Computed values

RbYBiH (R3m) by GGA-PBEsol → bulk elastic modulus 17 GPa
hcp copper by LDA → bulk elastic modulus 185 GPa [experiment: Cu (Fm-3m): bulk modulus = 140 GPa (293 K, soft)]
Fe4CoAl5 (P4/mmm) by SevenNet-l3i5 (machine-learned potential) → bulk elastic modulus 194 GPa
USb (Pm-3m) by PET-OMat-S (machine-learned potential) → bulk elastic modulus 75 GPa [experiment: bulk modulus = 84 GPa (8-coordinate, high-pressure phase)]
FePt6Cu (P4/mmm) by PET-OMat-S (machine-learned potential) → bulk elastic modulus 197 GPa
BaZnCdGa2 (Imm2), on the lattice of BaZnInGa2 by HSE → bulk elastic modulus 44 GPa
Fe5Co2Ni (R3m) by GGA-PBEsol → bulk elastic modulus 213 GPa
KPb2F5 (I4/mmm) by r2SCAN+rVV10 → bulk elastic modulus 37 GPa